HSE06 predicts that Pb4SSe2Te [I-4m2] has a theoretical Eg of 0.58 eV.